We ran GGA-PBEsol on Cr$_{3}$Ir$_{7}$ (space group C2/m) and found that its volume per atom is 13 Å³/atom. When Na3BrI2 (space group Cm) (Cm order with 50% unlike pairs) is calculated with HSE, the theoretical band-gap energy is 4.7 eV.